With PBEsol on r2SCAN geometries, we obtain for an added Rh atom in a-Zn2SiO4 (mean over cells' lowest sites) (remark: not checked against measurements; a learned potential made the glass) a (+/3+) charge transition level above the VBM of 0.90 eV and a (-/+) charge transition level above the VBM of 2.13 eV.
With HISS, we obtain for F on O's site next to interstitial H in HfZrO4 (Pc) (on the O site with 1 Hf + 2 Zr neighbours at a mean 2.11 Å, net spin 1 μB at charge +1 and 0 μB at charge 0, in a metastable form at charge 0) (remark: one charge is never the lowest (negative U); this method missed its lab check) a (0/+) charge transition level above the VBM of 5.98 eV and a (0/+) charge transition level below the CBM of 0.52 eV.
With r2SCAN, we obtain for a defect pair of a Zn-for-Al substitution and a Hf-for-Al substitution in wurtzite aluminum nitride (in its lowest form at each charge) (remark: its two charges lie on unlike sites or axes; not checked against measurements) a (-/0) charge transition level above the VBM of 4.77 eV, a d(ET − EV)/dp, 0/-1 level of 11 meV/GPa and a rate of change with pressure of EC − ET for the (0/-1) level of 31 meV/GPa.
With HSE06, we obtain for a vanadium-for-Zn substitution in sphalerite (zinc sulphide) (net spin 2 μB at charge +1 and 3 μB at charge 0) a (0/+) charge transition level above the VBM of 1.79 eV and a (0/+) charge transition level below the CBM of 1.59 eV.
With HISS, we obtain for Ge on Al's site in α-Al2O3 (R-3c) (net spin 1 μB at charge -2 and 0 μB at charge -3) (remark: one charge is never the lowest (negative U); this method missed its lab check) a (3-/2-) charge transition level above the VBM of 8.42 eV and a (3-/2-) charge transition level below the CBM of 1.02 eV.
With HSE06, we obtain for Ge on Ga's site next to Mg on Ga's site in beta-Ga2O3 (C2/m) (in its lowest form at each charge) (remark: not checked against measurements) a (0/+) charge transition level above the VBM of 0.49 eV, a d(ET − EV)/dp, +1/0 level of -10 meV/GPa and a rate of change with pressure of EC − ET for the (+1/0) level of 57 meV/GPa.
With r2SCAN, we obtain for a defect pair of Zn on a lattice site and Ge on a lattice site in silicon-I (net spin 2 μB at charge 0 and 1 μB at charge -1) (remark: the spin is unsure; depends on the cell's size; this method missed its lab check) a (-/0) charge transition level above the VBM of 0.21 eV and a (-/0) charge transition level below the CBM of 0.57 eV.
Calculations on a Cl-for-O substitution in monoclinic zirconium dioxide (P21/c) (on the O site with 3 Zr neighbours at a mean 2.09 Å, net spin 0 μB at charge +3 and 1 μB at charge +2, in a metastable form at charge +2) with HISS (remark: it has rearranged away from the named sites; the same atoms are lower as another defect; one charge is never the lowest (negative U); this method missed its lab check) yield a (2+/3+) charge transition level above the VBM of 1.17 eV and a (2+/3+) charge transition level below the CBM of 4.97 eV.
With r2SCAN with HSE06 band edges, we obtain for an Ag-for-Li substitution in ferroelectric lithium tantalate (remark: less sure for a partly filled d or f shell; a charge may not be stable; the host's gap is unsure) a (3+/4+) charge transition level above the VBM of 0.99 eV, a (3+/4+) charge transition level below the CBM of 4.45 eV, a (2+/3+) charge transition level above the VBM of 1.16 eV, a (2+/3+) charge transition level below the CBM of 4.28 eV, a (+/2+) charge transition level above the VBM of 1.77 eV and a (+/2+) charge transition level below the CBM of 3.67 eV.
With r2SCAN, we obtain for a vanadium-for-Si substitution in 3C-silicon carbide (net spin 1 μB at charge 0 and 2 μB at charge -1) (remark: one charge would lose its carrier to a band; this method missed its lab check) a (-/0) charge transition level above the VBM of 1.84 eV and a (-/0) charge transition level below the CBM of -0.12 eV.
With dielectric-dependent range-separated hybrid r2SCAN, we obtain for an adatom of Zr on free-standing monolayer h-BN (remark: the electrons may not be bound; such values missed their lab check) a (-/0) charge transition level above the VBM of 6.93 eV and a (0/-1) transition level referenced to vacuum of -0.91 eV.
Calculations on Mo on a lattice site in germanium-I (in its lowest form at each charge) with HSE06 (remark: the spin is unsure) yield a (-/0) charge transition level above the VBM of 0.72 eV, a d(ET − EV)/dp, 0/-1 level of -4 meV/GPa and a rate of change with pressure of EC − ET for the (0/-1) level of 55 meV/GPa.
Calculations on Ir on Y's site in rhombohedral YOF (R-3m) with r2SCAN with HSE06 band edges (remark: spin-orbit coupling matters here, and is left out; less sure for a partly filled d or f shell; a charge may not be stable; the host's gap may be too narrow) yield a (+/2+) charge transition level above the VBM of 2.34 eV, a (+/2+) charge transition level below the CBM of 4.30 eV, a (0/+) charge transition level above the VBM of 2.54 eV and a (0/+) charge transition level below the CBM of 4.10 eV.
With HSE06, we obtain for 1T-HfS2 (monolayer, free-standing), defect: Cr adatom (remark: such values missed their lab check) a (+/2+) charge transition level above the VBM of 0.53 eV, a (+/2+) charge transition level below the CBM of 1.66 eV, a (+2/+1) transition level referenced to vacuum of -6.53 eV, a (0/+) charge transition level above the VBM of 1.86 eV, a (0/+) charge transition level below the CBM of 0.33 eV and a (+1/0) transition level referenced to vacuum of -5.20 eV.
Calculations on a defect pair of a Sn-for-Hf substitution and a C-for-O substitution in monoclinic hafnia (P21/c) (in its lowest form at each charge) with DD-r2SCAN (remark: its two charges lie on unlike sites or axes; not checked against measurements) yield a (2-/2+) charge transition level above the VBM of 3.39 eV, a d(ET − EV)/dp, +2/-2 level of 11 meV/GPa and a rate of change with pressure of EC − ET for the (+2/-2) level of -3 meV/GPa.
Calculations on a Pb-for-Al substitution in gallium aluminum phosphide Ga3AlP4 (P-43m) (an ordered alloy) with DD-RSH-CAM (remark: spin-orbit coupling matters here, and is left out; a charge may not be stable; this method missed its lab check) yield a (-/0) charge transition level above the VBM of 2.29 eV and a (-/0) charge transition level below the CBM of 0.09 eV.
With HSE06, we obtain for a Pt interstitial defect in zircon (ZrSiO4) (remark: a lower state may be missing; spin-orbit coupling matters here, and is left out; less sure for a partly filled d or f shell; a charge may not be stable; the host's gap may be too narrow; this method missed its lab check) a (3+/4+) charge transition level above the VBM of 1.44 eV, a (3+/4+) charge transition level below the CBM of 5.01 eV, a (2+/3+) charge transition level above the VBM of 1.56 eV, a (2+/3+) charge transition level below the CBM of 4.90 eV, a (+/2+) charge transition level above the VBM of 3.01 eV and a (+/2+) charge transition level below the CBM of 3.45 eV.
With G₀W₀@r2SCAN + r2SCAN+rVV10 relaxation energies, we obtain for Ta on Sb's site in orthorhombic Sb2Se3 (Pnma) (on the 4c site with 5 Se neighbours at a mean 2.84 Å) (remark: spin-orbit coupling matters here, and is left out; less sure for a partly filled d or f shell; not converged with the cell's size; not checked against measurements) a (+/2+) charge transition level above the VBM of 1.13 eV.
Calculations on a defect pair of a H interstitial defect and a Zr-for-Sc substitution in cubic scandia (Ia-3) (in its lowest form at each charge) with DD-r2SCAN (remark: the pair may not be bound; not checked against measurements) yield a (0/2+) charge transition level above the VBM of 3.94 eV, a d(ET − EV)/dp, +2/0 level of -3 meV/GPa and a rate of change with pressure of EC − ET for the (+2/0) level of 11 meV/GPa.
With HSE06, we obtain for S on O's site next to a vacancy of Si in α-quartz SiO2 (P3221) (in its lowest form at each charge) (remark: not checked against measurements) a (2-/0) charge transition level above the VBM of 5.36 eV.
With DD-r2SCAN, we obtain for a defect pair of Mg on a lattice site and Be on a lattice site in carbon (Fd-3m) (in its lowest form at each charge) a (-/0) charge transition level above the VBM of 2.45 eV, a d(ET − EV)/dp, 0/-1 level of 2 meV/GPa and a rate of change with pressure of EC − ET for the (0/-1) level of 4 meV/GPa.
Calculations on a Sn-for-Bi substitution in rhombohedral bismuth telluride (R-3m) with HSE06 (remark: spin-orbit coupling matters here, and is left out; may be too deep; this method missed its lab check) yield a (-/0) charge transition level above the VBM of 0.21 eV and a (-/0) charge transition level below the CBM of 0.65 eV.
With r2SCAN+rVV10 on r2SCAN geometries, we obtain for interstitial Mo in a-SiCN:H with 21 at.% H (mean over cells' lowest sites) (remark: not checked against measurements; the glass is a bond-switching model; the guest binds to a flaw of the glass in some cells; inside a band) a (3+/4+) charge transition level above the VBM of -0.98 eV.
With G₀W₀@r2SCAN + r2SCAN relaxation energies, we obtain for an As interstitial defect in gallium aluminum phosphide GaAl3P4 (P-43m) (an ordered alloy) (remark: a charge may not be stable; a lower state may be missing; the guest may have taken a host atom's site; an unsure finite-size correction; not converged with the cell's size; not checked against measurements) a (+/4+) charge transition level above the VBM of 0.15 eV.
Calculations on a Co-for-Y substitution in cubic yttria (on the Y site with 6 O neighbours at a mean 2.28 Å, net spin 3 μB at charge -1 and 2 μB at charge -2, in a metastable form at charge -1) with r2SCAN (remark: this method missed its lab check) yield a (2-/-) charge transition level above the VBM of 3.93 eV and a (2-/-) charge transition level below the CBM of 0.74 eV.
Calculations on a Pt interstitial defect in C-type dysprosia with r2SCAN with HSE06 band edges (remark: a lower state may be missing; spin-orbit coupling matters here, and is left out; less sure for a partly filled d or f shell; the host's gap may be too narrow) yield a (0/2+) charge transition level above the VBM of 2.38 eV, a (0/2+) charge transition level below the CBM of 3.07 eV, a (2-/0) charge transition level above the VBM of 3.82 eV and a (2-/0) charge transition level below the CBM of 1.63 eV.
Calculations on a W-for-Al substitution in Al8As7Sb (F-43m) (an ordered alloy, on the 16e site with 3 As + 1 Sb neighbours at a mean 2.49 Å) with DD-RSH-CAM (remark: spin-orbit coupling matters here, and is left out; less sure for a partly filled d or f shell; a charge may not be stable) yield a (-/0) charge transition level above the VBM of 1.73 eV and a (-/0) charge transition level below the CBM of 0.05 eV.
With HSE06 on r2SCAN geometries, we obtain for an added Mo atom in a-TiSi2O6 (mean over cells' lowest sites) (remark: not checked against measurements; a learned potential made the glass) a (2+/3+) charge transition level above the VBM of 2.56 eV and a (+/2+) charge transition level above the VBM of 3.28 eV.
Calculations on P on Si's site next to Si on Hf's site in HfSiO4 (I41/amd) (in its lowest form at each charge) with HSE06 (remark: not checked against measurements) yield a (0/+) charge transition level above the VBM of 5.00 eV, a d(ET − EV)/dp, +1/0 level of 63 meV/GPa and a rate of change with pressure of EC − ET for the (+1/0) level of -38 meV/GPa.
Calculations on a P interstitial defect in normal spinel magnesium aluminate with HSE06 (remark: a lower state may be missing; the guest may have taken a host atom's site; not converged with the cell's size; the host's gap may be too narrow; this method missed its lab check) yield a (3-/-) charge transition level above the VBM of 5.61 eV and a (3-/-) charge transition level below the CBM of 1.58 eV.
Calculations on a S-site vacancy in tungstenite (tungsten disulfide) (P63/mmc) (net spin 0 μB at charge 0 and 1 μB at charge -1) with HISS (remark: this method missed its lab check) yield a (-/0) charge transition level above the VBM of 1.03 eV and a (-/0) charge transition level below the CBM of 0.61 eV.
Calculations on W on Ga's site in luzonite Ga3AlAs4 (P-43m) (an ordered alloy) with G₀W₀@r2SCAN + r2SCAN relaxation energies (remark: spin-orbit coupling matters here, and is left out; less sure for a partly filled d or f shell; not converged with the cell's size; not checked against measurements) yield a (-/0) charge transition level above the VBM of 1.65 eV.